Simulation summary

r2SCAN+rVV10 predicts that CuSn2Sb3 (Cc) (element: Sn) has a range of the isomer shifts of ¹¹⁹Sn's sites of 0.01 mm/s and a quadrupole splitting of ¹¹⁹Sn of 0.49 mm/s.
DFT-r2SCAN gives LiSnTe2 (C2/c) (element: Sn) a range of the isomer shifts of ¹¹⁹Sn's sites of 0.05 mm/s and a quadrupole splitting of ¹¹⁹Sn of 0.16 mm/s.
r2SCAN+rVV10 predicts that Ag16Sn7WTe8S16 (Fmm2, #42) (element: Sn) has a range of the isomer shifts of ¹¹⁹Sn's sites of 0.30 mm/s and a quadrupole splitting of ¹¹⁹Sn of 0.83 mm/s.